Simulation summary

Crystal & System & Theory & Remark & Result \\
\hline
an extra He atom in amorphous Ta2N & in one cell, at the highest saddle of the easiest endless path, with nearby atoms Ta 1.91, Ta 1.95, N 2.13, Ta 2.21 Å away, without zero-point energy & PBEsol on rescaled r2SCAN geometries & not checked against measurements; a cell of the glass isn't fully settled; the settled glass's own saddles weren't calculated, which makes the barrier unsure; for H in metallic glasses such barriers are mostly above the measured ones; a learned potential made the glass & activation energy for permeation per atom, referenced to gaseous He 4.00 eV; diffusion barrier 2.78 eV \\
reaction SiH2Cl2* → SiHCl2* + H* on Si-terminated CoSi2(111) precovered with 2.7 Me-amd per nm² & 1.49 nm² cell, Me-amd: N,N'-dimethylacetamidinate & harmonic transition-state theory on optB88-vdW//rev-vdW-DF2 & the same calculation in rev-vdW-DF2 missed its lab check on clean surfaces' barriers; the layer has a lower arrangement that the search missed & log10 k$_{fwd}$ (s⁻¹) at 200 °C 10.7; log10 k$_{fwd}$ (s⁻¹) at 300 °C 11.0; log10 k$_{fwd}$ (s⁻¹) at 400 °C 11.1 \\
a free-standing (101) film of 6 cation layers cut from tetragonal (P42/nmc) ZrO2 & indexed on a 3.6 × 3.6 × 5.2 Å cell, 1×2 cell, bare, doped with 1 Si for Zr per 91 Å² cell, dopants in the outermost cation layer & one-shot HSE06 on r2SCAN+rVV10 orbitals and geometries & the same calculation in r2SCAN+rVV10 missed its lab check & segregation energy relative to the film center (negative = favorable) -0.304 eV per Si \\
(101) surface of α-cristobalite SiO$_2$ with 4.9 Q³ silanols/nm² & band of the rock of CH3 bonded to C (mixed with the twist of CH2 bonded to C and Mo; the higher in wavenumber of 2 such; one mode per cell) at the reacting site after the step O-MoCl4* + BEt3 → O-MoEtCl3* + BEt2Cl (earlier: MoCl5 binds at O-H and loses Cl as HCl), in-plane cell area of 1.6 nm² & rev-vdW-DF2 & such values missed their lab check in r2SCAN+rVV10; the product may have lower forms & harmonic frequency ω 1181 cm^-1 \\